Computed values

## LiNbPtHg (F-43m)
DFT-PBEsol results
remark: doubtful
static dielectric constant: 36.4

## HfPt5 (Cmmm)
DFT-PBEsol results
remark: without LO-TO splitting
highest zone-center phonon: 176 cm-1

## PS2Se2Tl (P1, triclinic)
DFT-PBEsol results
shear modulus (Hill average): 10.25 GPa
Young's modulus (Hill average): 26.04 GPa
Poisson's ratio (Hill average): 0.270
longitudinal speed of sound in a polycrystal: 2.596 km/s
transverse speed of sound in a polycrystal: 1.457 km/s

## Ag3KSe4Ti (P-43m, cubic)
DFT-HSE06 results
electron effective mass: 0.65 m_e

## GaAlTe2 (Pnma)
DFT-PBEsol results
formation energy: -0.27 eV/atom

## CdMg5S3Se3 (Pmm2, orthorhombic)
DFT-PBEsol results
static dielectric constant: 20.4

## ZrReSn2S8 (C2/m)
DFT-r2SCAN results
lattice constant a: 12.60 Å
lattice constant b: 7.445 Å
lattice constant c: 7.047 Å
density: 4.602 g/cm³
mean distance to the nearest neighbour: 2.466 Å
β of the conventional cell: 122.7 °

## CuFeO6Sr2 (R-3, rhombohedral)
AM05 results
density of states within about 0.2 eV of the Fermi level: 0.501 states/eV per atom
spin polarisation near the Fermi level: -33.61 %
largest spin moment on one atom: 2.404 μB

## NiRe2O8 (P-3m1), +3% biaxial strain in the (0001) plane
RS-DDH results
largest spin moment on one atom: 1.779 μB

## HfMo2Se5Te (Cm, monoclinic)
r²SCAN+rVV10 results
remark: without LO-TO splitting
highest zone-center phonon: 330 cm-1

## CdSnAsBi (I212121)
BEEF-vdW results
computed band gap: 0.00 eV

## AgGa2Zn5 (C2/m, monoclinic), in the unit cell of AgGa2Al5
DFT-PBEsol results
density of states within about 0.2 eV of the Fermi level: 0.313 states/eV per atom